DFT results

Crystal & Space group & Functional & Volume [Å³/atom] \\
\hline
Cu1 Ni3 Ru4 & P2/m, #10 & HSE & 12.2 \\